First-principles data

LAK ΔSCF on r²SCAN geometries predicts that an In atom (with a share of the trapped electrons; neighbours O at 2.08, 2.17 and 2.26 Å; nearest metal Ga at 2.64 Å; 1.57 Å from the defect) at an O vacancy holding one H (charge -1; as H on metal; the missing O was bonded to 1 In, 1 Ga and 1 Zn; nearest metals In at 1.6 Å, Ga at 1.7 Å, Zn at 2.5 Å, Zn at 2.7 Å and Ga at 3.7 Å) in InGaZnO4 in the amorphous state (remark: not checked against measurements; a learned potential made the glass; metals trap two of the electrons, and in HSE06 such forms are almost never as stable as charge +1; without the cell's charged background, about 0.2 eV higher per unit of positive charge) has an In 3d core-level shift (CLS) from the mean In binding energy in the pristine film of -0.04 eV.